First-principles data

1. FeSn4 (space group P4/mcc), (101) surface, 4.2 Å film: PBEsol+DMFT largest lasting magnetic moment of any d shell in the paramagnetic regime 1.310 μ_B, maximum instantaneous local moment of a d shell 2.062 μ_B, mass enhancement m*/m 2.462